r²SCAN run on GaAlN2 [P-3m1] finished: reciprocal of the direction-averaged inverse hole effective mass = 0.782 m0, median photon energy of the optical transitions = 8.851 eV
r²SCAN run on orthorhombic BeSiN2 [Pna21], +0.75% biaxial strain in the (001) plane finished: reciprocal of the direction-averaged inverse hole effective mass = 0.742 m0, E_strained − E_unstrained = 1.579 meV per atom, mean in-plane stress σ∥ (positive = tensile) = 4.390 GPa